Computed values

compound & symmetry & system & theory & result \\
\hline
NbWS2Se2 & P3m1 & -0.8% biaxial strain in the (0001) plane & GFN1-xTB (tight binding) & D(E) averaged from about 0.2 eV below to about 0.2 eV above E$_{F}$ 0.754 states/eV per atom; ΔE vs. the undeformed cell 1.044 meV atom⁻¹; half-trace of the in-plane stress tensor (compression negative) -1.384 GPa \\
Fe1 Pd4 & R$\bar{3}$m, No. 166 & - & PBE+rVV10L & D(E) averaged from about 0.2 eV below to about 0.2 eV above E$_{F}$ 1.192 states/eV per atom; spin polarisation of the electronic states near the Fermi level -27.00 %; maximum site-projected spin moment 3.049 μB \\
ZrVN2 & P-6m2 & - & LDA (VWN) & D(E) averaged from about 0.2 eV below to about 0.2 eV above E$_{F}$ 0.485 states/eV per atom \\
In2 P1 Sb1 & P3m1, No. 156 & - & SCAN & D(E) averaged from about 0.2 eV below to about 0.2 eV above E$_{F}$ 0.032 states/eV per atom \\
NiAs-type PtSb & - & - & GGA-PBE & D(E) averaged from about 0.2 eV below to about 0.2 eV above E$_{F}$ 0.445 states/eV per atom; Fermi velocity averaged over the Fermi surface 7.986 10⁵ m/s \\
Co3Au & Pm-3m & - & GGA-PBEsol & D(E) averaged from about 0.2 eV below to about 0.2 eV above E$_{F}$ 1.051 states/eV per atom; Fermi velocity averaged over the Fermi surface 3.427 10⁵ m/s; spin polarisation of the electronic states near the Fermi level -74.61 %; maximum site-projected spin moment 1.786 μB \\
Pt3NiTe4 & R3m & -3.6% uniaxial strain along [11-20], other dimensions held & rev-vdW-DF2 & D(E) averaged from about 0.2 eV below to about 0.2 eV above E$_{F}$ 0.485 states/eV per atom; uniaxial stress (tension positive) -5.208 GPa \\
C2 N3 V5 & R$\bar{3}$m, No. 166 & at 8 GPa & vdW-DF-cx & D(E) averaged from about 0.2 eV below to about 0.2 eV above E$_{F}$ 0.601 states/eV per atom \\